DFT results

Ge2V2O7 (C2/c) was studied in r²SCAN+U and HSE06, where its electronic contribution to the dielectric constant equals 3.49, its ε_ionic equals 4.54, its real part of the refractive index equals 1.87, its birefringence magnitude equals 0.100, its below-gap reflectance equals 0.092 and its electronic polarizability volume equals 15.2 Å³ per formula unit.

Within r2SCAN meta-GGA, KDy(CO3)2 (C2/c) is found to have an electronic contribution to the dielectric constant of 2.69, an ε_ionic of 4.88, a real part of the refractive index of 1.64, a birefringence magnitude of 0.125, a below-gap reflectance of 0.059 and an electronic polarizability volume of 11.1 Å³ per formula unit.

VRe2O9 (Cmc21) was studied in r²SCAN+U+rVV10 and HSE06, where its electronic contribution to the dielectric constant equals 3.33, its ε_ionic equals 2.44, its real part of the refractive index equals 1.82, its birefringence magnitude equals 0.121, its below-gap reflectance equals 0.085 and its electronic polarizability volume equals 18.6 Å³ per formula unit.

TmAl3(BO3)4 (R32) was studied in r2SCAN meta-GGA, where its electronic contribution to the dielectric constant equals 3.07, its ε_ionic equals 6.81, its real part of the refractive index equals 1.75, its birefringence magnitude equals 0.072, its below-gap reflectance equals 0.075 and its electronic polarizability volume equals 17.3 Å³ per formula unit.

Within r²SCAN and r²SCAN+rVV10, MgInAlSe4 (I-4) is found to have an electronic contribution to the dielectric constant of 5.40, an ε_ionic of 2.83, a real part of the refractive index of 2.32, a birefringence magnitude of 0.036, a below-gap reflectance of 0.159 and an electronic polarizability volume of 26.7 Å³ per formula unit.

Ba7Zr(BO3)6 (R-3) was studied in r2SCAN meta-GGA, where its electronic contribution to the dielectric constant equals 3.14, its ε_ionic equals 9.22, its real part of the refractive index equals 1.77, its birefringence magnitude equals 0.016, its below-gap reflectance equals 0.078 and its electronic polarizability volume equals 48.1 Å³ per formula unit.

Within HSE06 hybrid DFT, CuCoP2O7 (P1) is found to have an electronic contribution to the dielectric constant of 3.11, a real part of the refractive index of 1.76, a birefringence magnitude of 0.086, a below-gap reflectance of 0.076 and an electronic polarizability volume of 11.9 Å³ per formula unit.

Within HSE06 hybrid DFT, KMnSb (P4/nmm) is found to have an electronic contribution to the dielectric constant of 7.14, a real part of the refractive index of 2.67, a birefringence magnitude of 0.468, a below-gap reflectance of 0.207 and an electronic polarizability volume of 13.9 Å³ per formula unit.

Within HSE06 hybrid DFT, Ca2B2O5 (P212121) is found to have an electronic contribution to the dielectric constant of 2.67, a real part of the refractive index of 1.63, a birefringence magnitude of 0.067, a below-gap reflectance of 0.058 and an electronic polarizability volume of 9.21 Å³ per formula unit.

Y2MoO3(SeO3)3 (P-1) was studied in r2SCAN meta-GGA, where its electronic contribution to the dielectric constant equals 4.02, its ε_ionic equals 6.79, its real part of the refractive index equals 2.00, its birefringence magnitude equals 0.165, its below-gap reflectance equals 0.112 and its electronic polarizability volume equals 28.4 Å³ per formula unit.

AgGaTeSe (Cc) was studied in HSE06 hybrid DFT, where its electronic contribution to the dielectric constant equals 7.96, its real part of the refractive index equals 2.82, its birefringence magnitude equals 0.034, its below-gap reflectance equals 0.227 and its electronic polarizability volume equals 18.2 Å³ per formula unit.

CoMn3O8 (R-3m) was studied in HSE06 hybrid DFT, where its electronic contribution to the dielectric constant equals 6.89, its real part of the refractive index equals 2.62, its birefringence magnitude equals 1.212, its below-gap reflectance equals 0.201 and its electronic polarizability volume equals 19.6 Å³ per formula unit.

Within r2SCAN meta-GGA, Ba2GaTaO6 (Fm-3m) is found to have an electronic contribution to the dielectric constant of 4.49, an ε_ionic of 23.8, a real part of the refractive index of 2.12, a birefringence magnitude of 0.000, a below-gap reflectance of 0.129 and an electronic polarizability volume of 16.8 Å³ per formula unit.

L21 Fe2TaAl was studied in HSE06 hybrid DFT, where its electronic contribution to the dielectric constant equals 19.5, its real part of the refractive index equals 4.41, its birefringence magnitude equals 0.000, its below-gap reflectance equals 0.398 and its electronic polarizability volume equals 10.4 Å³ per formula unit.

Pb8Cd(BO3)6 (R-3) was studied in r2SCAN meta-GGA, where its electronic contribution to the dielectric constant equals 3.98, its ε_ionic equals 13.4, its real part of the refractive index equals 2.00, its birefringence magnitude equals 0.147, its below-gap reflectance equals 0.111 and its electronic polarizability volume equals 60.6 Å³ per formula unit.

Mg5SeS4 (I4/mmm) was studied in HSE06 hybrid DFT, where its electronic contribution to the dielectric constant equals 5.12, its real part of the refractive index equals 2.26, its birefringence magnitude equals 0.005, its below-gap reflectance equals 0.150 and its electronic polarizability volume equals 25.1 Å³ per formula unit.